DFT results

With r2SCAN, we obtain for DyTiGe3 (space group #194) a heat of formation of -0.65 eV per atom.

Calculations on GeMoO4 (space group #2) with HSE06 yield a calculated band gap of 1.44 eV.